DFT results

According to PET-OMat-S (machine-learned potential), Mn2Co3Pt2Ni in I-4m2 has a formation energy per atom of -0.13 eV atom⁻¹. At the DFT (r2SCAN) level, Pb2CdS3 in Immm shows a formation energy per atom of -0.67 eV atom⁻¹. At the SOGGA level, Zr2PdSi2 in C2/m shows a formation energy per atom of -1.08 eV atom⁻¹. At the DFT-PBEsol level, Pb2SnCdTe4 in R3m (R3m order with 30% unlike pairs) shows a formation energy per atom of -0.32 eV atom⁻¹. According to DFT (r2SCAN), GaAl3P3Sb in R3m has a formation energy per atom of -0.52 eV atom⁻¹. At the r²SCAN-L level, Hf2NiRh in P4/mmm shows a formation energy per atom of -0.61 eV atom⁻¹. At the DFT-PBEsol level, ordered Mg0.2Zn0.8S0.6Se0.4 in I-4m2 shows a formation energy per atom of -0.84 eV atom⁻¹. At the DFT (r2SCAN) level, CsLaTe2 in P63/mmc shows a formation energy per atom of -1.78 eV atom⁻¹. According to r²SCAN-L, Sb2GaP3 in Immm (remark: doubtful: it includes the strain energy of another functional's geometry) has a formation energy per atom of 0.12 eV atom⁻¹. At the DFT (r2SCAN) level, KAcCl4 in Fd-3m shows a formation energy per atom of -2.61 eV atom⁻¹. According to hybrid DFT (HSE06), In2CuSb in Amm2 (remark: doubtful: it includes the strain energy of another functional's geometry) has a formation energy per atom of 0.04 eV atom⁻¹. According to GAM, Ni7Pb in P-6m2 (remark: doubtful) has a formation energy per atom of 0.13 eV atom⁻¹. At the DFT-PBEsol level, ordered In0.5Ga0.5P in P3m1 shows a formation energy per atom of -0.26 eV atom⁻¹. According to r²SCAN+rVV10, TaCu in P21/m has a formation energy per atom of 0.12 eV atom⁻¹. According to MACE-MPA-0 (machine-learned potential), Sc5Ga2C3 in R-3m has a formation energy per atom of -0.55 eV atom⁻¹. According to hybrid DFT (HSE06), SnWO5 in C2 (remark: doubtful: it includes the strain energy of another functional's geometry) has a formation energy per atom of -1.83 eV atom⁻¹. According to DFT (r2SCAN), Ge3SiC in Cm has a formation energy per atom of 0.35 eV atom⁻¹. According to DFT (r2SCAN), pyrochlore Ca2Ru2O7 has a formation energy per atom of -1.95 eV atom⁻¹. According to DFT (r2SCAN), Mg2CoCuO6 in R3 has a formation energy per atom of -1.59 eV atom⁻¹. According to r²SCAN+rVV10, C3H12AlN in R3m has a formation energy per atom of -0.15 eV atom⁻¹. According to r²SCAN-L, Li2TiI6 in P-31m (remark: doubtful: it includes the strain energy of another functional's geometry) has a formation energy per atom of -1.20 eV atom⁻¹. According to vdW-DF2, Ti2NbWCo4Al4 in Cm has a formation energy per atom of -0.32 eV atom⁻¹. According to MS-PBEl, ZrMo3Se6Te2 in P3m1 (remark: doubtful: it includes the strain energy of another functional's geometry) has a formation energy per atom of -0.48 eV atom⁻¹. According to r²SCAN+D3(BJ), TiAsS4 in P2/m has a formation energy per atom of -0.80 eV atom⁻¹. According to mBEEF, LuPtC2 in P4/nmm (remark: doubtful: it includes the strain energy of another functional's geometry) has a formation energy per atom of -0.12 eV atom⁻¹. According to PET-OMat-S (machine-learned potential), InGa2Al3As6 in P3m1 has a formation energy per atom of -0.37 eV atom⁻¹. At the HSE06+D3(BJ) level, NiSnBi in R-3m shows a formation energy per atom of -0.17 eV atom⁻¹. At the BEEF-vdW level, TaFeP in Pnma (remark: doubtful: it includes the strain energy of another functional's geometry) shows a formation energy per atom of -0.81 eV atom⁻¹. At the DFT (r2SCAN) level, UPt4Sn in F-43m shows a formation energy per atom of -0.62 eV atom⁻¹. At the DFT (LDA) level, MgLaAu2Zn2 in C2/m shows a formation energy per atom of -0.57 eV atom⁻¹. At the DFT-PBEsol level, La3Fe2Ge2 in Immm shows a formation energy per atom of -0.44 eV atom⁻¹. According to hybrid DFT (HSE06), Ag2InSbSe4 in Ama2 has a formation energy per atom of -0.32 eV atom⁻¹.